Computed values

| Formula | Space group | Case | Theory | Remark | Result |
|---|---|---|---|---|---|
| alpha-Al2O3 | R-3c | Si on Al's site next to interstitial O, in its lowest form at each charge | DD-r²SCAN | not checked against measurements | relaxation volume at charge +1, Fermi level at the top of the valence band 7.3 Å³; charge-state +1 relaxation volume, Fermi level pinned to the conduction band edge 15.4 Å³; ∂E^f/∂ε$_{biax}$, (001) plane, tensile ε > 0, q = +1, E$_{F}$ = VBM -172 meV/%; lowest slope of formation energy vs. tensile strain among defect orientations, uniaxial stress along [100], charge +1, Fermi level at the valence band maximum -140 meV/%; max. dE_f/dε over orientations (uniaxial stress ∥ [100], tensile ε > 0, q = +1, E$_{F}$ = E$_{VBM}$) 10 meV/% |
| titanium trialuminide | I4/mmm | Si on the Al site (SiAl), Al on 2b sites, Al3Ti prototype (D0_22) | r²SCAN | - | defect relaxation volume (256-site supercell) -3.7 Å³; nearest defect atom–Ti distance 2.61 Å; Bader charge of the Si defect atom -1.42 e |
| Nb | Im-3m | Sb on Nb's site | RPBE | the same calculation in PBEsol missed its lab check | V$_{rel}$ 2.6 Å³; slope of the defect formation energy versus biaxial strain in the (110) plane (tensile positive) -14 meV/%; formation energy change per unit tensile strain under [100] uniaxial stress -8 meV/% |
| NiAl | Pm-3m | B trapped at a vacancy of Al, B next to 8 Ni and 6 Al | r²SCAN | rough, from a coarse k-mesh | V$_{rel}$ -6.9 Å³ |
| HfO2 | Pca21 | W on Hf's site, in its lowest form at each charge | HSE | not checked against measurements | relaxation volume at charge +1, Fermi level at the top of the valence band -4.5 Å³; charge-state +1 relaxation volume, Fermi level pinned to the conduction band edge -3.1 Å³ |
| Pd | Fm-3m | interstitial Cl, most stable site, Cl next to 6 Pd | r²SCAN | run without spin, though r2SCAN would give the crystal moments; rough, from a coarse k-mesh | V$_{rel}$ 23.2 Å³ |
| sinoite (disilicon dinitride oxide) | - | missing N atom next to F on the O site (VN–FO), charge-state-specific ground-state geometry | DD-r²SCAN | not checked against measurements | relaxation volume at charge -1, Fermi level at the top of the valence band -3.9 Å³; charge-state -1 relaxation volume, Fermi level pinned to the conduction band edge -14.0 Å³ |
| rock-salt TiN | Fm-3m | Ga on Ti's site | RPBE | not checked against measurements | V$_{rel}$ 1.1 Å³; slope of the defect formation energy versus biaxial strain in the (001) plane (tensile positive) -27 meV/%; formation energy change per unit tensile strain under [100] uniaxial stress -11 meV/% |
| hafnium zirconate | Pc | In at an interstitial site (In$_{i}$), alloy with ordered site occupancies, in the most stable geometry found along its diffusion pathway | HSE | a rival form or path lies close; not checked against measurements | relaxation volume at charge +1, Fermi level at the top of the valence band 20.5 Å³; charge-state +1 relaxation volume, Fermi level pinned to the conduction band edge 22.3 Å³ |
| bixbyite diindium trioxide | - | native O interstitial next to H at an interstitial site (O$_{i}$–H$_{i}$), charge-state-specific ground-state geometry | DD-r²SCAN | the pair may not be bound; not checked against measurements | relaxation volume at charge +2, Fermi level at the top of the valence band 13.4 Å³; charge-state +2 relaxation volume, Fermi level pinned to the conduction band edge 24.8 Å³ |
| diamond-cubic germanium | Fd$\bar{3}$m | H at an interstitial site next to F at an interstitial site (H$_{i}$–F$_{i}$), charge-state-specific ground-state geometry | r²SCAN | - | relaxation volume of the defect with charge 0 19.7 Å³; dE_f/dε for biaxial strain in the (001) plane, tension positive, q = 0 -115 meV/%; dE_f/dε for uniaxial stress ∥ [110] (ε > 0 in tension, q = 0, min. over orientations) -69 meV/%; strain derivative of the defect formation energy for uniaxial stress along [110] (tensile strain positive), charge state 0, maximum over defect orientations -43 meV/% |
| cubic diamond (carbon) | - | Ga-vacancy complex (VC–GaC), at the energy minimum of the migration path | GGA-PBEsol | depends on the cell's size; the same calculation in r2SCAN missed its lab check | relaxation volume at charge -2, Fermi level at the top of the valence band 5.7 Å³; charge-state -2 relaxation volume, Fermi level pinned to the conduction band edge 4.1 Å³ |